First-principles data

CuRu2O6(10-10) slab [P321] by RPBE -> adsorption energy of H by RPBE -0.87 eV, adsorption energy of CH3 by RPBE 0.48 eV, adsorption energy of H less that of CH3 by RPBE -1.35 eV
In4Sb3Se(102) slab [I-42m] by RPBE (remark: relaxed again to a volume 10% larger than its try's) -> adsorption energy of H by RPBE 0.30 eV
RuCuGa2(110) slab [Cmme] by RPBE -> adsorption energy of H by RPBE -0.278 eV
Ti10Ga3Sb3(001) slab [Fmm2], slab: large by RPBE -> adsorption energy of H by RPBE -1.07 eV, adsorption energy of N by RPBE -2.86 eV, adsorption energy of H less that of N by RPBE 1.79 eV